Calculated properties

Task: estimate the r2SCAN+SOC result for a neutral vacancy on the hafnium sublattice (6-fold site) in Hf2Pd [Fd-3m] (supercell of 24 atoms).
Answer: density of states within about 0.4 eV of the Fermi level 1.009 states/eV per atom

Task: estimate the GGA-PBEsol result for NaCl-type HgTe.
Answer: density of states within about 0.4 eV of the Fermi level 0.526 states/eV per atom

Task: estimate the GGA-PBEsol result for HfTi2C2N [P3m1].
Answer: density of states within about 0.4 eV of the Fermi level 0.221 states/eV per atom

Q: What does HSE give for a nickel atom occupying a palladium lattice site (site 2 of 2) in Ca2Pd [P31m] (site fraction 1/9)?
A: The density of states within about 0.4 eV of the Fermi level is 0.431 states/eV per atom.